Computed values

Compound; Space group; Theory; Remark; Formation energy [eV/atom]
In4Al3N2As5; R3m; r²SCAN; -; -0.28
MoCoGaC; P-6m2; RPA@r²SCAN; -; -0.02
CoInRu4; Pm; GGA-PBEsol; -; 0.23
Al2B2P3Sb; P3m1; r²SCAN+SOC; -; -0.08
Ba2ScRuO6; Fm-3m; r²SCAN; not the ground state; -2.81
BaTeH6; C2; RPA@r²SCAN; doubtful: it includes the strain energy of another functional's geometry; 0.22
TlAlPAs; Pmm2; rVV10; doubtful: it includes the strain energy of another functional's geometry; -0.12
In2Zn2O5; P-3m1; LDA; -; -1.58
LaCoAl4; Cmcm; LDA; doubtful: it includes the strain energy of another functional's geometry; -0.51
AlGeTe3; P-31m; rev-vdW-DF2; -; -0.23
ZrNi2Si2; I4/mmm; r²SCAN; -; -0.85
Ru3Ni; Imm2; r²SCAN; -; 0.13